Ti atom at an interstitial site inside a suspended 1T-PtSe2 monolayer
functional: HSE06
remark: not checked against measurements
binding energy of the free neutral atom to the sheet (positive if bound): 4.98 eV